Calculated properties

At the RPBE//r²SCAN+rVV10 level, the removal of one surface atom as CH2(g) on diamond(111), with one H on each top C atom, after adsorbing 2.3 H per nm² (surface unit cell of 0.88 nm²) (remark: not checked against measurements; a rebuilt layer, which a real surface needn't reach; an upper bound) shows a lowest-energy removal cost among the sites examined, any ligands taken off the surface of 5.14 eV.
At the r²SCAN+rVV10 level, the removal of one surface atom as RhCl(g) on Cl/Rh(100) with 20.9 Cl atoms nm⁻² adsorbed on the originally clean surface (surface unit cell of 1.15 nm²) (remark: not checked against measurements; a rebuilt layer, which a real surface needn't reach; an upper bound; r2SCAN+rVV10's magnetism here may be an artefact) shows a lowest-energy removal cost among the sites examined, any ligands taken off the surface of 5.13 eV.
At the r²SCAN+rVV10 level, the removal of one surface atom as AlCl3(g) on AlN(0001) surface precovered with 3/4 ML OH and 1/4 ML H₂O atop Al, with 6.0 HCl per nm² then adsorbed (surface unit cell of 1.00 nm²) (remark: not checked against measurements; a rebuilt layer, which a real surface needn't reach; an upper bound; the polar slab has an unscreened field; the starting surface has a lower form) shows a lowest-energy removal cost among the sites examined, any ligands taken off the surface of 3.50 eV.
According to HSE06//r²SCAN+rVV10, the removal of one surface atom as Si(g) on initially bare 4H-SiC(11-20), after adsorbing 29.8 O per nm² (1.07 nm² cell) (remark: not checked against measurements; a rebuilt layer, which a real surface needn't reach; an upper bound) has a lowest-energy removal cost among the sites examined, any ligands taken off the surface of 12.20 eV.
At the rev-vdW-DF2//r²SCAN+rVV10 level, the removal of one surface atom as H2O(g) on SiO₂(0001) (α-quartz, 9.7 F per nm²) after adsorbing 4.2 HF per nm² (surface unit cell of 1.44 nm²) (remark: not checked against measurements; a rebuilt layer, which a real surface needn't reach; an upper bound) shows a lowest-energy removal cost among the sites examined, any ligands taken off the surface of 0.70 eV.
According to HSE06//r²SCAN+rVV10, the removal of one surface atom as GeF2(g) on H-capped Ge(100)-(2×1) dimer surface, one H per dimer atom, after F substitution of 1.6 H per square nanometre (surface unit cell of 1.28 nm²) (remark: not checked against measurements; an upper bound) has a lowest-energy removal cost among the sites examined, any ligands taken off the surface of 3.85 eV.
At the RPBE//r²SCAN+rVV10 level, the removal of one surface atom as AuF(g) on F/Au(100) with 3.0 F atoms nm⁻² adsorbed on the originally clean surface (surface unit cell of 1.34 nm²) (remark: not checked against measurements; an upper bound) shows a lowest-energy removal cost among the sites examined, any ligands taken off the surface of 2.25 eV.